Computed values

Within r2SCAN meta-GGA, La4AuZn3 (P4/mmm) is found to have a wavelength of the reflectance dip of 600 nm and a dip reflectivity R_dip of 59 %.
Within r2SCAN shifted to the HSE06 gap, NiIrSe6 (P-1) is found to have an index of refraction at 589 nm for light polarized 36° from the c-axis of 3.16, a 589 nm refractive index along an indicatrix axis inclined at 17° to a of 4.31 and a refractive index for 589 nm light polarised at an angle of 19° to the b-axis of 4.41.
BaAcGaS4 (P21/m) was studied in r2SCAN+rVV10, where its electron effective mass m* equals 0.66 mₑ.
Ti2PdIn (P21/m) was studied in r2SCAN meta-GGA, where its logarithmic derivative of the magnetic moment with respect to volume equals 0.56 and its bulk modulus equals 126 GPa.